DFT results

* half-Heusler TiIrAs: PBEsol mh* (harmonic average over directions) 0.419 m0, Hill shear modulus 66.34 GPa, E_VRH 177.9 GPa, C11 251.5 GPa, C12 154.2 GPa